Calculated properties

With r2SCAN, we obtain for AgScP2O7 (C2) (at 600 K) an intragranular κ_lat along the a axis (grain size 100 nm) of 1.6 W/(m K), an intragrain lattice thermal conductivity along b for a grain size of 100 nm of 1.2 W/(m K) and a c-axis lattice thermal conductivity of a single 100 nm grain of 1.8 W/(m K). With r2SCAN+U, we obtain for orthorhombic VMnF4 (Cmmm) (at 300 K) an intragranular κ_lat along the a axis (grain size 100 nm) of 5.5 W/(m K), an intragrain lattice thermal conductivity along b for a grain size of 100 nm of 6.0 W/(m K) and a c-axis lattice thermal conductivity of a single 100 nm grain of 11 W/(m K).